Computed values

Compound	Space group	Theory	Density of states within about 0.2 eV of the Fermi level [states/eV per atom]
PbGe	P3m1	LDA	0.376